Calculated properties

Task: estimate the DFT (r2SCAN) result for interstitial C in α-quartz SiO2 (P3221) (charge 0) (remark: such values missed their lab check; the frozen core may make Si's shifts 10 to 20% too large).
Answer: initial-state Si 2p core-level binding-energy shift relative to the perfect crystal (single atom 2.2 Å from the defect center, lower value of the 2 inequivalent sites at that distance) -0.46 eV, initial-state ΔEB(Si 2p) w.r.t. perfect crystal (one atom at r = 2.2 Å from defect center, higher-valued of 2 site types at this r) -0.40 eV, initial-state Si 2p core-level binding energy shift relative to the pristine crystal for an atom 3.2 Å from the defect center -0.03 eV and initial-state Si 2p core-level binding energy shift relative to the pristine crystal for an atom 3.6 Å from the defect center -0.06 eV

Q: What does transition-state theory on rev-vdW-DF2//r2SCAN+rVV10 give for the reaction SiH2I2 → SiH2I* + I* at a full inhibitor layer of aniline (bound by aniline → C6H6N* + ½ H2; 4.5 per nm²), less one molecule per cell, on bare TiN(100) surface (1.78 nm² cell, gas at 10 Pa) (remark: not checked against measurements; an unconfirmed saddle; the product can fall back, so it assumes a further step that takes 1 s; with estimated vibrations)?
A: The log10 of the site-normalized net reaction rate in s⁻¹ at 250 °C, with competing channels neglected is -7.4, the log10 of the site-normalized net reaction rate in s⁻¹ at 400 °C, with competing channels neglected is -8.7 and the log10 of the site-normalized net reaction rate in s⁻¹ at 550 °C, with competing channels neglected is -9.4.

Task: estimate the ωB97M-V/C-PCM//B3LYP-D4 result for the breaking of the Si-N bond by F⁻(aq) in silicon nitride modeled as the cluster Si(NH2)3-NHSi(OH)3 (3 further explicit waters, etchant at 1 mol/L, associative path) (remark: this method missed its lab check).
Answer: ΔG of adduct intermediate IM4 with respect to the separate reactants at 25 °C 26.3 kJ/mol, ΔG of TS5 (Si–N cleavage) vs. separated reactants at 25 °C 32.9 kJ/mol and free energy of the product complex with respect to the isolated reactants at 25 °C -28.2 kJ/mol

Task: estimate the DFT (r2SCAN) result for the 12 non-hydroxyl O atoms (those within 4 Å of the defect) at interstitial H (charge +1; as a hydroxyl; nearest metals In at 2.5 Å, Ga at 2.7 Å, In at 2.7 Å, In at 2.9 Å and Ga at 2.9 Å) in a-In–Ga–Zn–O with cation ratio In:Ga:Zn = 2:1:2 (remark: not checked against measurements; a learned potential made the glass; without the cell's charged background, about 0.2 eV higher per unit of positive charge).
Answer: mean initial-state O 1s core-level shift (CLS) in binding energy vs. the same atoms without the defect 0.13 eV

Q: What does LAK on r2SCAN geometries give for an In atom (bonded to 5 O and 1 H; to 6 O without the defect; 2.31 Å from the defect) at an O vacancy holding one H (charge +1; as H on metal; the missing O was bonded to 4 In; nearest metals In at 2.1 Å, In at 2.3 Å, In at 2.3 Å, In at 2.5 Å and Ga at 3.5 Å) in amorphous In-Ga-Zn oxide (In:Ga:Zn = 3:1:2) (remark: such values missed their lab check, which had only other elements; a learned potential made the glass)?
A: The quadrupole coupling constant C_Q of ¹¹⁵In is -168 MHz.

Q: What does DFT-PBEsol give for monoclinic (P21/c) Hf0.5Zr0.5O2 with Sr on 3.12% of the cation sites and compensating vacancies on 1.56% of the O sites (clamped to the polar phase's (001) plane at -3% biaxial strain, in its own lowest orientation, one quasi-random Zr16Hf15SrO63 cell) (remark: not checked against measurements)?
A: The mean static k value at fixed strain is 18.5, the static κ normal to the film at fixed strain, long axis out-of-plane, 2-fold axis in-plane is 16.0, the average high-frequency dielectric constant ε∞ is 5.14, the lowest principal clamped static permittivity ε^S is 15.7, the second-largest principal static permittivity at constant strain is 19.4 and the maximum principal value of the clamped static dielectric tensor (constant strain) is 20.3.

Q: What does RPBE//rev-vdW-DF2 give for decomposition of adsorbed CH2C to adsorbed CH2 and adsorbed atomic carbon on the Rh(211) surface (remark: not checked against measurements)?
A: The reaction energy with each species adsorbed separately is -0.07 eV.

Task: estimate the scalar-relativistic Hartree-Fock result for an isolated pair of neutral Li and Y atoms (lowest electronic state found, relative to the separate atoms) (remark: not checked against measurements).
Answer: energy relative to the separated atoms at R = 2.4 Å 0.201 eV

Q: What does unimolecular rate theory on r2SCAN-D4//PBE0-D3(BJ) give for gaseous CH2CNH (10 Pa in 100 Pa of N2) (remark: the same calculation in ωB97M-V missed its lab check on main-group rates; faster routes may be missing)?
A: The upper-limit log10 k_tot (k_tot in s⁻¹), single-step unimolecular dissociation, all channels, 100 °C is -25.5, the upper-limit log10 k_tot (k_tot in s⁻¹), single-step unimolecular dissociation, all channels, 200 °C is -17.2, the upper-limit log10 k_tot (k_tot in s⁻¹), single-step unimolecular dissociation, all channels, 300 °C is -11.9, the upper-limit log10 k_tot (k_tot in s⁻¹), single-step unimolecular dissociation, all channels, 400 °C is -8.2 and the T(k_tot,upper = 0.01 s⁻¹) for one-step unimolecular decomposition is 695 °C.

Task: estimate the r2SCAN+rVV10 result for a vacuum-separated HfO2 (001) slab containing 6 cation layers and constructed from the monoclinic structure (space group P21/c) (bare) (remark: not checked against measurements).
Answer: average net cation charge from Bader analysis in cation layer 1 from the surface, mean of both surfaces 2.59 e, average net cation charge from Bader analysis in cation layer 2 from the surface, mean of both surfaces 2.65 e and average net cation charge from Bader analysis in cation layer 3 from the surface, mean of both surfaces 2.65 e

Task: estimate the r2SCAN molecular dynamics result for the recoil ejection of Br from the surface of H-passivated Si(100)-2×1 (one H on every dimer atom) after H-to-Br exchange at an areal density of 6.8 nm⁻² (kick along the outward normal to the Br atom, which has 1 Br-Si bond to the surface and is outermost, 1.18 nm² cell at 0 K, one trajectory after a recoil of 4.862 eV).
Answer: magnetisation integrated within the Br's atomic spheres at t = 16.17 fs 0.00 μ_B, magnetisation integrated within the Br's atomic spheres at t = 34.9 fs 0.00 μ_B, magnetisation integrated within the Br's atomic spheres at t = 53.61 fs 0.00 μ_B, magnetisation integrated within the Br's atomic spheres at t = 81.43 fs 0.00 μ_B and magnetisation integrated within the Br's atomic spheres at t = 121.18 fs 0.46 μ_B

Q: What does harmonic transition-state theory on r2SCAN+rVV10//rev-vdW-DF2 give for CNH2_ads → CNH_ads + H_ads on aluminum-terminated RuAl(100) (remark: the same calculation in rev-vdW-DF2 missed its lab check on barriers)?
A: The log10(kf/s⁻¹) at 200 °C is 4.0, the log10(kf/s⁻¹) at 300 °C is 5.6, the log10(kf/s⁻¹) at 400 °C is 6.7 and the log10 of the backward rate constant in site⁻¹ s⁻¹ at 300 °C and unit coverages is 2.5.